First-principles data

r2SCAN50 predicts that OS5SrTa2 in Cm (+1% strain applied along the [001] axis) has a calculated bandgap of 4.47 eV.

HSE06 gives Ag3Al5 in P2/m a calculated bandgap of 0.00 eV.

r²SCAN predicts that AgCuSb in F-43m has a calculated bandgap of 0.00 eV.

HSE06 gives GeLi2PbS3Se in Cm a calculated bandgap of 2.75 eV.

r²SCAN predicts that RbS2Sc in R-3m (lattice fixed to that of RbYS2) has a calculated bandgap of 2.36 eV.

vdW-DF-cx predicts that NS2O in P-1 has a calculated bandgap of 1.97 eV.

PBE0-1/3 predicts that As2BGa in P-4m2 has a calculated bandgap of 2.35 eV.

HISS predicts that Ge3Ni4Sn5 in P-43m (ε = +2.4% along [001], all other strain components zero) has a calculated bandgap of 0.00 eV.

HSE06 gives NaRb2TlBr6 in R-3 a calculated bandgap of 2.22 eV.

HSE06 gives As2Ga3N in P3m1 (1.5 GPa) a calculated bandgap of 0.00 eV.

HSE12s gives L12 Ni3Ti a calculated bandgap of 0.00 eV.

r²SCAN predicts that RhNbO4 in I41md has a calculated bandgap of 1.23 eV.